First-principles data

rhombohedral Ce4Fe3B6 (space group R-3m, no. 166) by r²SCAN => mean Bader basin volume V_Bader of Ce 20.6 Å³, mean Bader basin volume V_Bader of Fe 16.3 Å³, mean Bader basin volume V_Bader of B 8.0 Å³
triclinic C12H15Br3 (space group P-1, no. 2) by r2SCAN+rVV10 => mean Bader basin volume V_Bader of C 9.3 Å³, mean Bader basin volume V_Bader of H 6.1 Å³, mean Bader basin volume V_Bader of Br 35.8 Å³
orthorhombic La3PdPt3 (space group Imm2, no. 44) by r²SCAN => mean Bader basin volume V_Bader of La 21.6 Å³, mean Bader basin volume V_Bader of Pd 23.2 Å³, mean Bader basin volume V_Bader of Pt 27.5 Å³
Li4RuO5 (space group C2/c) by r²SCAN => mean Bader basin volume V_Bader of Li 2.9 Å³, mean Bader basin volume V_Bader of Ru 10.9 Å³, mean Bader basin volume V_Bader of O 15.6 Å³
orthorhombic Nb5Ru6Au (space group Immm, no. 71) by r²SCAN => mean Bader basin volume V_Bader of Nb 12.8 Å³, mean Bader basin volume V_Bader of Ru 17.6 Å³, mean Bader basin volume V_Bader of Au 18.7 Å³
tetragonal Sc2Ir4GaSi3 (space group P-4m2, no. 115) by r²SCAN => mean Bader basin volume V_Bader of Sc 11.3 Å³, mean Bader basin volume V_Bader of Ir 24.0 Å³, mean Bader basin volume V_Bader of Ga 12.1 Å³, mean Bader basin volume V_Bader of Si 9.9 Å³
monoclinic ZnSnAsP (space group Cc, no. 9) by r²SCAN => mean Bader basin volume V_Bader of Zn 15.5 Å³, mean Bader basin volume V_Bader of Sn 23.3 Å³, mean Bader basin volume V_Bader of As 29.5 Å³, mean Bader basin volume V_Bader of P 27.3 Å³
tetragonal Y6AgIn (space group I4/mmm, no. 139) by r²SCAN => mean Bader basin volume V_Bader of Y 25.9 Å³, mean Bader basin volume V_Bader of Ag 33.3 Å³, mean Bader basin volume V_Bader of In 38.7 Å³